First-principles data

Calculations on W₂Ta₅C₅ (space group I4/mmm) with DFT (r2SCAN) yield a density of 15.34 g/cm^3, an E_hull (compound itself excluded from the hull) of 8 meV atom⁻¹, an atomisation energy per atom of 8.38 eV/atom and a DOS(EF) of 0.48 per eV per atom.

With DFT (r2SCAN), we obtain for Al4Nb3O14 (space group P3) a density of 4.72 g/cm^3, an E_hull (compound itself excluded from the hull) of 80 meV atom⁻¹ and an atomisation energy per atom of 6.46 eV/atom.

Calculations on Ba₃RaO₄ (space group Pm3̄m) with DFT (r2SCAN) yield a density of 6.66 g/cm^3, an E_hull (compound itself excluded from the hull) of 8 meV atom⁻¹ and an atomisation energy per atom of 5.06 eV/atom.

With r2SCAN+rVV10, we obtain for spinel In₂MgS₄ a density of 4.08 g/cm^3, an E_hull (compound itself excluded from the hull) of -10 meV atom⁻¹ and an atomisation energy per atom of 3.82 eV/atom. Experimentally, it has a density of 4.132 g/cm³ (spinel, X-ray density).

Calculations on Mn8Sb16O33 (space group P1) with r2SCAN+U yield a density of 5.32 g/cm^3 and an E_hull (compound itself excluded from the hull) of 29 meV atom⁻¹.

Calculations on LiGdGe28Te6Se24 (space group Pm) with DFT (r2SCAN) yield a density of 5.43 g/cm^3, an E_hull (compound itself excluded from the hull) of 79 meV atom⁻¹ and an atomisation energy per atom of 3.38 eV/atom.

Calculations on Ta₂Hf₂N₅ (space group C2/m) with DFT (r2SCAN) yield a density of 12.38 g/cm^3, an E_hull (compound itself excluded from the hull) of 69 meV atom⁻¹, an atomisation energy per atom of 7.39 eV/atom and a DOS(EF) of 0.26 per eV per atom.

With r2SCAN+rVV10, we obtain for SnMgGeO₄ (space group Pnma) (without spin polarization) a density of 4.35 g/cm^3 and an atomisation energy per atom of 4.98 eV/atom.

Calculations on PtNb (space group Pmma) with DFT (r2SCAN) yield a density of 14.68 g/cm^3, an E_hull (compound itself excluded from the hull) of 18 meV atom⁻¹, an atomisation energy per atom of 6.75 eV/atom and a DOS(EF) of 0.54 per eV per atom.

Calculations on Pt₃Hf₁₀B₁₇ (space group P3̄m1) with DFT (r2SCAN) yield a density of 12.73 g/cm^3, an E_hull (compound itself excluded from the hull) of 91 meV atom⁻¹, an atomisation energy per atom of 7.19 eV/atom and a DOS(EF) of 0.14 per eV per atom.

Calculations on InBO₃ (space group P6̄2c) with DFT (r2SCAN) yield a density of 5.12 g/cm^3, an E_hull (compound itself excluded from the hull) of 68 meV atom⁻¹ and an atomisation energy per atom of 5.64 eV/atom.

Calculations on ordered Ba₁.₅Sr₀.₅ZrNbO₆ (space group P3̄) with DFT (r2SCAN) yield a density of 5.90 g/cm^3, an E_hull (compound itself excluded from the hull) of 118 meV atom⁻¹ and an atomisation energy per atom of 6.55 eV/atom.